Computed values

1. A-type lanthana, Zn at an interstitial site (Zn_i): HSE d_min(Zn–O), q = +2 1.96 Å, d_min(Zn–O), q = -3 2.08 Å